First-principles data

Within r2SCAN ΔSCF on r2SCAN+rVV10 geometries, a surface Ta atom (bonded to 5 N, and to O of the adsorbate; 0.6 Å below the adsorbate-free surface's top heavy atom; one of 2 alike) beside reacted EtCOOH (split into C3H5O2 (on Ta) and H (on Ta)) on clean, distorted cubic TaN(100) surface (θ = 0.65 nm⁻²) (remark: its lab check passed, but had no case like this; the thin slab distorts; the surface is metastable, as it has a lower form; the slab is probably too thin, so it may be 0.4 eV off; its calibration, in a metal, may not carry over; other products may be lower) is found to have an EB(Ta 4f7/2) (EF = 0, calibrated to one experimental line) of 23.94 eV.
Within PBEsol ΔSCF on r2SCAN+rVV10 geometries, a surface Ta atom (bonded to H and 10 Ta, and to O of the adsorbate; level with the adsorbate-free surface's top heavy atom) beside reacted H2O (split into OH (on Ta) and H (on Ta)) on bare Ta(110) (coverage 0.81 per nm²) (remark: other products may be lower) is found to have an EB(Ta 4f7/2) (EF = 0, calibrated to one experimental line) of 22.20 eV and a ΔEB(Ta 4f7/2) relative to the substrate line of 0.63 eV.
A Ta atom (in C2H5Cl3Ta; bonded to C and 3 Cl, and to 2 O of the surface) of the adsorbed product of the step O-TaCl4* + BEt3 → O-TaEtCl3* + BEt2Cl (earlier: TaCl5 binds at O-H and loses Cl as HCl) on SiO₂(101) (α-cristobalite, single SiOH: 4.9 nm⁻²) (θ = 0.61 nm⁻²) was studied in PBEsol ΔSCF on r2SCAN+rVV10 geometries (remark: its lab check passed, but had no case like this; its calibration, in a metal, may not carry over; the product may have lower forms; less sure for a transition metal in a compound), where its Ta 4f7/2 XPS peak position on a binding-energy scale zeroed at the adsorbate-free surface's vacuum level and calibrated with one measured line equals 32.09 eV.